Task: estimate the r2SCAN result for WNi6Pt5 (Immm).
Answer: enthalpy of formation -0.12 eV/atom

Task: estimate the r²SCAN+rVV10 result for Ge2SiF8 (C2/m).
Answer: enthalpy of formation -2.73 eV/atom

Q: What does r2SCAN give for Al2AuBa (R3m)?
A: The enthalpy of formation is -0.51 eV/atom.

Task: estimate the r2SCAN result for PuUNa2S4 (P2/m).
Answer: enthalpy of formation -1.86 eV/atom

Task: estimate the r2SCAN result for HfYCa2As4 (P2/m).
Answer: enthalpy of formation -1.40 eV/atom

Q: What does r²SCAN+rVV10 give for CH3N5 (P2_12_12_1)?
A: The enthalpy of formation is 0.02 eV/atom.

Experimentally, UBi (Fm-3m) has a formation enthalpy of -73.6 kJ/mol (298 K).
Task: estimate the r²SCAN+rVV10 result for uranium monobismuthide (UBi) (R-3m).
Answer: enthalpy of formation -0.36 eV/atom

Q: What does r2SCAN give for PdRhCa4 (C2/c)?
A: The enthalpy of formation is -0.45 eV/atom.

Task: estimate the r2SCAN result for Bi4Ir2O11 (P-1).
Answer: enthalpy of formation -1.11 eV/atom

Q: What does r2SCAN give for MnSrSi (P4/nmm)?
A: The enthalpy of formation is -0.46 eV/atom.

Task: estimate the r2SCAN result for ScCaH5 (C2/c).
Answer: enthalpy of formation -0.60 eV/atom

Task: estimate the r²SCAN+rVV10 result for PtCdBr5 (C2/c).
Answer: enthalpy of formation -0.59 eV/atom